r2SCAN molecular dynamics run on bare W(100), one impact of a neutral 8 eV He atom, incident along the normal, on a line that passes 1.21 Å from W at the top and 1.58 Å from W at the top, slab at 0 K (remark: one trajectory, not a mean) finished: largest depth attained by He along the inward normal from the uppermost host atom (negative above it) = -0.45 Å, projectile–W distance of closest approach = 1.36 Å, maximum W recoil energy in the slab = 0.49 eV